First-principles data

Compound	Space group	System	Method	Result
Zr5Sb3As	No. 193	-	r2SCAN	reflectance (450 nm) 42 %; reflectance (550 nm) 47 %; reflectance (633 nm) 58 %; reflectance (650 nm) 60 %
V12Ni intermetallic	No. 166	-	r2SCAN	site moments (Ni) 0.28 μB
FePdAgAu	P4mm	-	r2SCAN	electrons per atom (filled shells, Fe 3d) 6.5; band centre from the Fermi level (filled shells, Fe 3d) -3.37 eV; electrons per atom (filled shells, Pd 4d) 9.4; band centre from the Fermi level (filled shells, Pd 4d) -2.97 eV; electrons per atom (filled shells, Ag 4d) 9.9; band centre from the Fermi level (filled shells, Ag 4d) -4.58 eV
copper gallium germanide Cu4GaGe	No. 63	-	r2SCAN	nearest neighbours (Cu–Ga) 2.45 Å; nearest neighbours (Cu–Cu) 2.50 Å; nearest neighbours (Cu–Ge) 2.53 Å
europium aluminum phosphide Eu3Al2P4	No. 15	151Eu Mössbauer spectroscopy	r2SCAN	mean isomer shift against EuF3 -10.2 mm/s
barium gallium oxide BaGa4O7	No. 31	-	r2SCAN	mean Bader basin volume (Ba) 26.7 Å³; mean Bader basin volume (Ga) 8.7 Å³; mean Bader basin volume (O) 15.6 Å³
Sc4IrAu2Zn intermetallic	No. 166	-	r2SCAN	width of hyperbolic range 0.00 eV; mean interband ε2 from 800 to 2500 nm 28
magnesium zinc oxide Mg5ZnO6	No. 12	-	GW (G0W0 from r²SCAN)	calculated least direct gap 7.17 eV; quasiparticle weight at valence top 0.80; quasiparticle weight at conduction bottom 0.85; calculated band gap with spin-orbit coupling 6.73 eV; calculated least direct gap with spin-orbit coupling 7.17 eV